First-principles data

Crystal & Case & Functional & Remark & 0 K dissociation energy [eV] \\
\hline
gas-phase dissociation HfCl(OEt)⁺ → HfCl⁺ + OEt & - & ωB97M-V//ωB97X-D3(BJ) & not checked against measurements; spin-contaminated; a structure keeps a stray imaginary mode & 5.40 \\
the gas-phase dissociation SiCl2(C2H4)⁺ → SiCl2 + C2H4⁺ & - & ωB97M-V//ωB97X-D3(BJ) & not checked against measurements & 2.60 \\
gas-phase dissociation GaEt3⁻ → GaEt2 + C2H5⁻ & - & ωB97M-V//ωB97X-D3(BJ) & not checked against measurements; the ion is at best metastable & 3.15 \\
gas-phase dissociation AlMe2(SiCl3)⁻ → AlMe(SiCl3) + CH3⁻ & - & ωB97M-V//ωB97X-D3(BJ) & not checked against measurements & 4.52 \\
gas-phase dissociation ZnMe(NHtBu)⁺ → ZnMe + NHtBu⁺ (rearranged) & - & ωB97M-V//ωB97X-D3(BJ) & not checked against measurements & 0.64 \\
unimolecular dissociation pathway B(GeH3)Cl2⁻ → GeH3⁻ + BCl2 in vacuum & - & ωB97M-V//ωB97X-D3(BJ) & not checked against measurements & 2.55 \\
the gas-phase dissociation ZnCl(NH2)⁻ → Zn(NH2)⁻ + Cl & - & ωB97M-V//ωB97X-D3(BJ) & not checked against measurements & 3.81 \\
the gas-phase dissociation SiCl2(NMe2)⁻ → SiCl2 + NMe2⁻ & - & ωB97M-V//ωB97X-D3(BJ) & not checked against measurements & 4.03 \\
SiH(SiH3)2⁻ + H dissociation channel of isolated Si3H8⁻ & - & ωB97M-V//ωB97X-D3(BJ) & not checked against measurements; the ion is at best metastable & 1.31 \\
the gas-phase dissociation Mg(OH)⁺ → Mg + OH⁺ & - & ωB97M-V//ωB97X-D3(BJ) & not checked against measurements & 8.49 \\
gas-phase dissociation HfCl3(NEtMe)⁺ → HfCl3⁺ + NEtMe & - & ωB97M-V//ωB97X-D3(BJ) & not checked against measurements & 3.55 \\
reaction CH2FCN⁺(g) → CHFCN⁺(g) + H(g) & parent molecule: fluoroacetonitrile & ωB97M-V//ωB97X-D3(BJ) & not checked against measurements & 1.36 \\
fragmentation pathway [GeH3(SiH3)]⁺ → GeH2(SiH3) + [H]⁺ (gas phase) & - & ωB97M-V//ωB97X-D3(BJ) & not checked against measurements & 7.47 \\
the gas-phase dissociation NbOCl2⁻ → NbCl2⁻ + O & - & ωB97M-V//ωB97X-D3(BJ) & not checked against measurements; a ground state's spin is unsure & 7.91 \\
gas-phase dissociation GaMe2(OSiMe3)⁻ → GaMe(OSiMe3) + CH3⁻ & - & ωB97M-V//ωB97X-D3(BJ) & not checked against measurements & 3.29 \\
unimolecular dissociation pathway Ir(CO)(PF3)⁻ → PF3⁻ + Ir(CO) in vacuum & - & ωB97M-V//ωB97X-D3(BJ) & not checked against measurements; unsure, as CCSD(T) disagrees & 4.12 \\
gas-phase dissociation ZnMeF⁻ → ZnMe⁻ + F & - & ωB97M-V//ωB97X-D3(BJ) & not checked against measurements; the ion is at best metastable; a dipole-bound anion wouldn't show in this basis & 4.66 \\
gas-phase dissociation B2H6⁺ → BH3⁺ + BH3 & - & ωB97M-V//ωB97X-D3(BJ) & not checked against measurements & 2.40 \\
the gas-phase dissociation AlFBr2⁺ → AlBr2⁺ + F & - & ωB97M-V//ωB97X-D3(BJ) & not checked against measurements & 3.27 \\
H⁻ + MoHF2 dissociation channel of isolated MoH2F2⁻ & - & ωB97M-V//ωB97X-D3(BJ) & not checked against measurements; a ground state's spin is unsure & 3.23 \\
fragmentation pathway [HfOI]⁺ → HfO + [I]⁺ (gas phase) & - & ωB97M-V//ωB97X-D3(BJ) & not checked against measurements; includes a large, rough spin-orbit shift & 5.47 \\
the gas-phase dissociation BeBr⁺ → Be + Br⁺ & - & ωB97M-V//ωB97X-D3(BJ) & not checked against measurements & 6.37 \\
the gas-phase dissociation SiFClBrI⁻ → SiFClI⁻ + Br & - & ωB97M-V//ωB97X-D3(BJ) & not checked against measurements & 2.04 \\
gas-phase dissociation Mo(MeCp)(CO)⁻ → Mo(CO) + MeCp⁻ & - & ωB97M-V//ωB97X-D3(BJ) & not checked against measurements; a ground state's spin is unsure & 3.14 \\
gas-phase dissociation AlMe(SiMe3)⁺ → Al(SiMe3) + CH3⁺ & - & ωB97M-V//ωB97X-D3(BJ) & not checked against measurements & 6.36 \\
gas-phase dissociation InMe2(GeH3)⁺ → InMe(GeH3)⁺ + CH3 & - & ωB97M-V//ωB97X-D3(BJ) & not checked against measurements & 0.72 \\
gas-phase fragmentation pathway [SBr]⁺ → [Br]⁺ + S & - & ωB97M-V//ωB97X-D3(BJ) & not checked against measurements & 4.83 \\
O⁻ + Hf(OH) dissociation channel of isolated HfO(OH)⁻ & - & ωB97M-V//ωB97X-D3(BJ) & not checked against measurements & 7.29 \\
dissociation of gaseous Ni(CO)(PF3)⁻ into Ni(CO)⁻ and PF3 & - & ωB97M-V//ωB97X-D3(BJ) & not checked against measurements; the double hybrid and the other functionals disagree & 1.78 \\
F atom loss from the rearranged gas-phase CH2FCH2⁺ ion to give C2H4⁺ & parent molecule: 2-fluoroethyl radical & ωB97M-V//ωB97X-D3(BJ) & not checked against measurements & 4.66 \\
cleavage of free TiCl3(NC4H8)⁺ into TiCl3 and NC4H8 with the charge remaining on TiCl3 & ligand: pyrrolidino & ωB97M-V//ωB97X-D3(BJ) & not checked against measurements; the ion is at best metastable & 3.62 \\
gas-phase dissociation Rh(iPr-amd)(CO)⁻ → Rh(iPr-amd)⁻ + CO & iPr-amd: N,N'-diisopropylacetamidinato & ωB97M-V//ωB97X-D3(BJ) & not checked against measurements; a ground state's spin is unsure & 2.98 \\